HSE06 gives LiCu3 (Pm-3m) a calculated energy gap of 0.00 eV.